DFT results

bare GaAs(110), surface As atom (bonded to Ga, and to 2 O of the adsorbate; 1.4 Å above the adsorbate-free surface's top heavy atom) beside reacted O3 (split into O2 (on As and Ga) and O (on Ga)), coverage 0.74 per nm²; HSE06 ΔSCF on r2SCAN+rVV10 geometries (remark: its lab check passed, but had no case like this; its calibration, in a metal, may not carry over; other products may be lower; less sure, as electrons probably drifted into a level that the hole pulls down); As 3d5/2 XPS binding energy referred to the vacuum level of the surface before adsorption and calibrated to a single measured peak 47.84 eV
clean a-InGaZnO$_{4}$ slab, As atom (bonded to 3 H, and to Zn of the surface) of intact adsorbed AsH3, θ = 0.86 nm⁻²; HSE06 ΔSCF on r2SCAN+rVV10 geometries (remark: its lab check passed, but had no case like this; one small patch, and a learned potential made the glass; its calibration, in a metal, may not carry over); As 3d5/2 XPS binding energy referred to the vacuum level of the surface before adsorption and calibrated to a single measured peak 49.77 eV
Mo(110)-(2×1) with 0.5 ML of O in threefold hollow sites, As atom (bonded to 3 H, and to Mo of the surface) of intact adsorbed AsH3, θ = 0.89 nm⁻²; PBEsol ΔSCF on r2SCAN+rVV10 geometries (remark: its lab check passed, but had no case like this; its calibration, in a metal, may not carry over; at best metastable, as a reacted form is lower); As 3d5/2 BE (vs. E$_{F}$, one-point calibration to experiment) 42.52 eV
bare NiAl(110), As atom (in AsH; bonded to H, and to 2 Ni and 2 Al of the surface) of reacted AsH3 (split into AsH (on Al and Ni) and 2 × H (on Ni)), coverage 1.08 per nm²; r2SCAN ΔSCF on r2SCAN+rVV10 geometries (remark: its lab check passed, but had no case like this; its calibration, in a metal, may not carry over; other products may be lower); As 3d5/2 BE (vs. E$_{F}$, one-point calibration to experiment) 40.95 eV
pristine ruthenium (0001) substrate, As atom (bonded to 3 Ru of the surface) of reacted AsH3 (split into As (on Ru) and 3 × H (on Ru)), θ = 0.99 nm⁻²; PBEsol ΔSCF on r2SCAN+rVV10 geometries (remark: its lab check passed, but had no case like this; its calibration, in a metal, may not carry over; other products may be lower); As 3d5/2 BE (vs. E$_{F}$, one-point calibration to experiment) 40.36 eV
pristine iridium (111) substrate, As atom (bonded to 3 H, and to Ir of the surface) of intact adsorbed AsH3, θ = 0.98 nm⁻²; PBEsol ΔSCF on r2SCAN+rVV10 geometries (remark: its lab check passed, but had no case like this; its calibration, in a metal, may not carry over; at best metastable, as a reacted form is lower); As 3d5/2 BE (vs. E$_{F}$, one-point calibration to experiment) 42.50 eV
clean (100) surface of TiN, As atom (bonded to 3 H, and to Ti of the surface) of intact adsorbed AsH3, θ = 0.86 nm⁻²; RPBE ΔSCF on r2SCAN+rVV10 geometries (remark: its lab check passed, but had no case like this; its calibration, in a metal, may not carry over); As 3d5/2 BE (vs. E$_{F}$, one-point calibration to experiment) 43.61 eV
gaseous arsenic trichloride (AsCl3), As atom (bonded to 3 Cl), isolated, in vacuum; r2SCAN ΔSCF on r2SCAN+rVV10 geometries (remark: its lab check passed, but lacked some of these elements; its calibration, in a metal, may not carry over); As 3d5/2 binding energy (referenced to the vacuum level, calibrated to one measured line) 51.48 eV
clean (110) surface of InAs, surface As atom (bonded to 3 In; level with the surface's top heavy atom; one of 6 alike); HSE06 ΔSCF on r2SCAN+rVV10 geometries (remark: its calibration, in a metal, may not carry over); As 3d5/2 binding energy (referenced to the vacuum level, calibrated to one measured line) 45.25 eV